DFT-r2SCAN predicts that La2Rh2Ir3B4 (space group Fmmm) has a cell volume per atom of 14.4 Å³ per atom.
DFT-r2SCAN predicts that V$_{4}$CaS$_{8}$ (space group Cm) has an E$_{hull}$ of 28 meV/atom, an atomisation energy per atom of 4.73 eV per atom and a crystallographic density D$_{x}$ of 3.10 g/cm3.
r2SCAN+rVV10 gives C$_{6}$H$_{3}$FeN$_{2}$O$_{5}$ (space group C2/c) a magnetization M of 0.00 μ_B/atom.
r2SCAN+rVV10 gives In$_{2}$PtI$_{8}$ (space group C2/m) a calculated minimum direct band gap of 1.84 eV and a bandgap calculated with spin–orbit coupling (SOC) of 1.67 eV.
r2SCAN+rVV10 gives Y5TeSe5 (space group C2/m) an electronic density of states at the Fermi level N(E$_{F}$) of 0.34 per eV per atom.
r2SCAN+rVV10 gives CdAs$_{2}$ (space group Pna2$_{1}$) a bulk-to-shear modulus ratio of 2.40, a longitudinal sound velocity v$_{L}$ of 3.91 km s⁻¹, a v$_{t}$ of 2.02 km s⁻¹, a v$_{m}$ of 2.26 km s⁻¹, a Debye characteristic temperature of 225 K and a minimum lattice thermal conductivity of 0.49 W/m-K.
DFT-r2SCAN gives Pd$_{5}$Ti$_{3}$ (space group P4/mmm) an interband contribution to ε$_{2}$ at 0.5 eV of 76, an interband contribution to ε$_{2}$ at 0.75 eV of 28, an interband contribution to ε$_{2}$ at 1 eV of 16, an interband contribution to ε$_{2}$ at 1.25 eV of 15, an interband contribution to ε$_{2}$ at 1.5 eV of 12 and an interband contribution to ε$_{2}$ at 2 eV of 18.
DFT-r2SCAN gives Sn$_{4}$Au$_{2}$Ba$_{3}$ (space group C2/m) a reflectivity for light of wavelength 450 nm of 39 %, a reflectivity for light of wavelength 550 nm of 42 %, a reflectivity for light of wavelength 633 nm of 44 % and a reflectivity for light of wavelength 650 nm of 44 %.
DFT-HSE06 predicts that Ni$_{3}$Fe$_{2}$SbP$_{6}$O$_{24}$ (space group R3) has a calculated single-spin-channel band gap of 2.79 eV.
r2SCAN shifted to the HSE06 gap predicts that NpAc$_{3}$P$_{2}$N$_{8}$ (space group P$\bar{3}$m1) has a zero-frequency electronic refractive index of 2.59, a high-frequency dielectric constant of 6.72, a RI at 589 nm of 2.84, a birefringence Δn at long wavelengths of 0.003, a birefringence at a wavelength of 589 nm of 0.124 and a direct absorption onset at α = 1 μm⁻¹ of 2.38 eV.
r2SCAN+rVV10 predicts that LaO (space group I$\bar{4}$3m) has an incompressibility of 78 GPa.
r2SCAN+rVV10 predicts that Ta$_{3}$Te$_{2}$ (space group I4/mmm) has a ρλ product along the least favorable axis of 74.2 ×10⁻¹⁶ Ω m².
DFT-r2SCAN gives Sn$_{2}$GaMgSr (space group I$\bar{4}$m2) a wavelength at the reflectance minimum of 450 nm and a dip reflectivity R$_{dip}$ of 54 %.
DFT-r2SCAN predicts that Rh$_{3}$FeMg$_{2}$ (space group P4/mmm) has a ΔE$_{f}$ of -0.43 eV per atom.
DFT-r2SCAN gives Pt$_{2}$Fe (space group C2/m) a mean Bader basin volume V$_{Bader}$ of Fe of 10.0 Å^3 and a mean Bader basin volume V$_{Bader}$ of Pt of 16.8 Å^3.
DFT-r2SCAN gives Sr2NiAuAs2 (space group P-6m2) an average interband contribution to Im(ε) in the 800–2500 nm range of 12.
DFT-r2SCAN gives Ni$_{3}$Ca$_{2}$Ge (space group P6$_{3}$/mmc) a C$_{abs}$/V of a small sphere in water (400–700 nm) of 22 μm²/μm³ and a C$_{abs}$/V of a small sphere in water (700–1350 nm) of 5.5 μm²/μm³.
r2SCAN+rVV10 gives Ba2SrYS4 (space group P2/m) a colour parameter L* of 32, a CIELAB a* (+ red, − green) of -4, a yellowness (b*) of -15 and a C*$_{ab}$ of 15.
DFT-r2SCAN gives YNiAl (space group P-62m) a ρλ product along the least favorable axis of 17.3 ×10⁻¹⁶ Ω m².
r2SCAN+U predicts that V$_{9}$Zn$_{3}$O$_{16}$ (space group C2) has an E$_{hull}$ of 6 meV/atom and a crystallographic density D$_{x}$ of 5.06 g/cm3.
DFT-r2SCAN predicts that MoIn$_{2}$Ba$_{3}$O$_{9}$ (space group P$\bar{3}$m1) has an incompressibility of 141 GPa.
DFT-r2SCAN predicts that AlNiCoNb (space group F$\bar{4}$3m) has a single-crystal elastic constant C11 of 264 GPa, a single-crystal elastic constant C12 of 152 GPa and a single-crystal elastic constant C44 of 108 GPa.
DFT-r2SCAN predicts that ScNi3Ga2 (space group P6/mmm) has a ΔE$_{f}$ of -0.50 eV per atom.
DFT-r2SCAN predicts that tetragonal MnRh$_{2}$Sb (remark: metallic, and in good metals electrons carry most of the heat) has a PBEsol Wiedemann-Franz electronic thermal conductivity κ$_{el}$ at 300 K of 52 W/m-K, a bulk-to-shear modulus ratio of 2.45, a longitudinal sound velocity v$_{L}$ of 5.22 km s⁻¹, a v$_{t}$ of 2.68 km s⁻¹, a v$_{m}$ of 3.01 km s⁻¹, a Debye characteristic temperature of 360 K and a minimum lattice thermal conductivity of 0.96 W/m-K.